DFT results

When W on In's site in wurtzite InN in P63mc (with the pure elements as reservoirs) is calculated with r2SCAN with HSE06 band edges (remark: an unsure finite-size correction; not checked against measurements), the E_form (EF at midgap) is -3.58 eV and the stable charge state q at midgap EF is 3 e.

We ran rev-vdW-DF2 with HSE06 band edges on interstitial B in HfZrO4 in Cmmm (with the pure elements as reservoirs) (remark: a lower state may be missing; not checked against measurements) and found that its E_form (EF at midgap) is -1.25 eV and its stable charge state q at midgap EF is 3 e.

We ran rev-vdW-DF2 with HSE06 band edges on W in an interstitial position in molybdenite (MoS2) in #194 (Δμi = 0 for all elements, relative to the elemental phases) (remark: a lower state may be missing; not checked against measurements) and found that its E_form (EF at midgap) is 5.04 eV and its stable charge state q at midgap EF is 1 e.

When Ni on B's site in BN in F-43m (with the pure elements as reservoirs) is calculated with rev-vdW-DF2 with HSE06 band edges (remark: not converged with the cell's size; not checked against measurements), the E_form (EF at midgap) is 7.35 eV and the stable charge state q at midgap EF is 0.00 e.

We ran rev-vdW-DF2 with HSE06 band edges on a Ru substitutional on Al in B3 AlP (Δμi = 0 for all elements, relative to the elemental phases) (remark: not checked against measurements) and found that its E_form (EF at midgap) is 2.68 eV and its stable charge state q at midgap EF is 1 e.

We ran DFT-HSE06 on a C substitutional on O in hexagonal La2O3 (substitutional 1a site bonded to 6 La and 6 O, mean bond length at the site 2.94 Å, atoms exchanged with the pure elemental phases) (remark: not checked against measurements) and found that its E_form (EF at midgap) is 7.58 eV, its stable charge state q at midgap EF is 2 e, its defect formation energy of the +4 charge state for EF at the valence band edge is -2.89 eV, its defect formation energy of the +2 charge state for EF at the valence band edge is 2.31 eV, its defect formation energy of the +1 charge state for EF at the valence band edge is 5.29 eV and its defect formation energy of the 0 charge state for EF at the valence band edge is 8.29 eV.

When interstitial Na in In3AlAs4 in P-43m (an ordered alloy, with the pure elements as reservoirs) is calculated with DFT-HSE06 (remark: a lower state may be missing; not checked against measurements), the E_form (EF at midgap) is -0.12 eV, the stable charge state q at midgap EF is 1 e and the defect formation energy of the +1 charge state for EF at the valence band edge is -0.64 eV.

We ran r2SCAN with HSE06 band edges on a Mg substitutional on Y in rhombohedral FOY in #166 (Δμi = 0 for all elements, relative to the elemental phases) (remark: not checked against measurements) and found that its E_form (EF at midgap) is 3.98 eV and its stable charge state q at midgap EF is -1 e.

When Mg in an interstitial position in cubic CeO2 (Δμi = 0 for all elements, relative to the elemental phases) is calculated with r2SCAN with HSE06 band edges (remark: a lower state may be missing; not checked against measurements), the E_form (EF at midgap) is -1.62 eV and the stable charge state q at midgap EF is 2 e.

When a Bi substitutional on Al in CuAu-ordered AlAs2Ga in #115 (chemically ordered alloy, elemental reservoirs (Δμi = 0 for all species)) is calculated with r2SCAN with HSE06 band edges (remark: not checked against measurements), the E_form (EF at midgap) is 2.88 eV and the stable charge state q at midgap EF is 1 e.

When interstitial Mg in monoclinic HfO2 in P21/c (with the pure elements as reservoirs) is calculated with rev-vdW-DF2 with HSE06 band edges (remark: a lower state may be missing; not checked against measurements), the E_form (EF at midgap) is -0.05 eV and the stable charge state q at midgap EF is 2 e.

When Al in an interstitial position in zincblende BP in #216 (Δμi = 0 for all elements, relative to the elemental phases) is calculated with rev-vdW-DF2 with HSE06 band edges (remark: a lower state may be missing; an unsure finite-size correction; not checked against measurements), the E_form (EF at midgap) is 6.95 eV and the stable charge state q at midgap EF is 2 e.

We ran DFT-HSE06 on a Cd substitutional on Sn in tetragonal OSn (Δμi = 0 for all elements, relative to the elemental phases) (remark: an unsure finite-size correction; not checked against measurements) and found that its E_form (EF at midgap) is 0.54 eV, its stable charge state q at midgap EF is 0.00 e and its defect formation energy of the 0 charge state for EF at the valence band edge is 0.54 eV.

When substitutional P in cubic diamond (C) (Δμi = 0 for all elements, relative to the elemental phases) is calculated with DFT-HSE06 (remark: not checked against measurements), the E_form (EF at midgap) is 4.86 eV, the stable charge state q at midgap EF is 1 e, the defect formation energy of the +1 charge state for EF at the valence band edge is 2.21 eV and the defect formation energy of the 0 charge state for EF at the valence band edge is 6.87 eV.

We ran DFT-HSE06 on interstitial O in wurtzite CdS in P63mc (with the pure elements as reservoirs) (remark: a lower state may be missing; not checked against measurements) and found that its E_form (EF at midgap) is 0.37 eV, its stable charge state q at midgap EF is 0.00 e, its defect formation energy of the +1 charge state for EF at the valence band edge is -0.27 eV and its defect formation energy of the 0 charge state for EF at the valence band edge is 0.37 eV.

When a Ge substitutional on Zr in m-O2Zr (Δμi = 0 for all elements, relative to the elemental phases) is calculated with rev-vdW-DF2 with HSE06 band edges (remark: not checked against measurements), the E_form (EF at midgap) is 6.75 eV and the stable charge state q at midgap EF is 0.00 e.

When B in an interstitial position in anatase O2Ti in #141 (Δμi = 0 for all elements, relative to the elemental phases) is calculated with rev-vdW-DF2 with HSE06 band edges (remark: a lower state may be missing; not checked against measurements), the E_form (EF at midgap) is -4.64 eV and the stable charge state q at midgap EF is 3 e.

We ran rev-vdW-DF2 with HSE06 band edges on an In substitutional on Si in α-N4Si3 in #159 (at the 6c position, 4 × N at ⟨d⟩ = 1.74 Å, Δμ = 0 for every species exchanged, relative to its elemental phase) (remark: not converged with the cell's size; not checked against measurements) and found that its E_form (EF at midgap) is 4.15 eV and its stable charge state q at midgap EF is -1 e.

When substitutional Ti in Ge (Δμi = 0 for all elements, relative to the elemental phases) is calculated with DFT-HSE06 (remark: an unsure finite-size correction; a hybrid suits this metal reservoir poorly; not checked against measurements), the E_form (EF at midgap) is 1.53 eV, the stable charge state q at midgap EF is 0.00 e and the defect formation energy of the 0 charge state for EF at the valence band edge is 1.53 eV.

When a Sb substitutional on Al in Al7GaN8 in #8 (ordered alloy, 4-fold N-coordinated 4b site, mean host bond length 1.89 Å, pure-element chemical potentials) is calculated with DFT-HSE06 (remark: not checked against measurements), the E_form (EF at midgap) is 6.26 eV, the stable charge state q at midgap EF is 2 e, the defect formation energy of the +2 charge state for EF at the valence band edge is 1.03 eV, the defect formation energy of the +1 charge state for EF at the valence band edge is 4.16 eV, the defect formation energy of the 0 charge state for EF at the valence band edge is 7.32 eV and the defect formation energy of the -2 charge state for EF at the valence band edge is 16.79 eV.

We ran r2SCAN+rVV10 with HSE06 band edges on Cr in an interstitial position in InP (Δμi = 0 for all elements, relative to the elemental phases) (remark: a lower state may be missing; not checked against measurements) and found that its E_form (EF at midgap) is 1.12 eV and its stable charge state q at midgap EF is 1 e.

When Al on Ta's site in Ta3N5 in Cmcm (on the 8f site with 6 N neighbours at a mean 2.09 Å, with the pure elements as reservoirs) is calculated with DFT-HSE06 (remark: a hybrid suits this metal reservoir poorly; not checked against measurements), the E_form (EF at midgap) is 2.91 eV, the stable charge state q at midgap EF is 2 e, the defect formation energy of the +2 charge state for EF at the valence band edge is 0.64 eV and the defect formation energy of the -2 charge state for EF at the valence band edge is 5.19 eV.

We ran r2SCAN with HSE06 band edges on a Fe substitutional on Si in 4H-CSi (Wyckoff position 2b, coordinated by 4 C at an average distance of 1.89 Å, chemical potentials referenced to the elemental phases (Δμi = 0)) (remark: not checked against measurements) and found that its E_form (EF at midgap) is 3.62 eV and its stable charge state q at midgap EF is -1 e.

We ran rev-vdW-DF2 with HSE06 band edges on a La substitutional on Si in zincblende GeSi (Δμi = 0 for all elements, relative to the elemental phases) (remark: not converged with the cell's size; not checked against measurements) and found that its E_form (EF at midgap) is 1.67 eV and its stable charge state q at midgap EF is -1 e.